## TiC [Fm-3m], K on Ti's site, rich limits set by the pure elements or spontaneous vacancies, ignoring other compounds
RPBE on r²SCAN geometries results
remark: not checked against measurements
solution energy (Ti-rich, K from bulk K): 10.28 eV
solution energy (C-rich, K from bulk K): 9.78 eV

## Mo2C [Pbcn], interstitial Ta
r2SCAN results
remark: not checked against measurements; it pushes an atom of Mo off its site
solution energy (against bulk Ta): 4.95 eV

## Ta2C [P-3m1, No. 164], substitutional Ge on the C site (Ge_C), rich limits from the elemental reference phases or the onset of spontaneous vacancy formation, neglecting secondary compound phases
PBEsol on r²SCAN geometries results
remark: not checked against measurements
solution energy (Ta-rich, Ge from bulk Ge): 2.87 eV
solution energy (C-rich, Ge from bulk Ge): 4.87 eV

## interstitial Ag impurity in carbon-doped silicon oxide (SiCOH) with 2 CH3 per 3 Si, q = -1 e, Fermi level in mid-gap, arithmetic mean over the global-minimum sites of the cells
r²SCAN+rVV10 on r²SCAN geometries results
remark: not checked against measurements; the glass is a bond-switching model
solution energy (against bulk Ag): 4.14 eV
solution energy (against a free Ag atom): 0.97 eV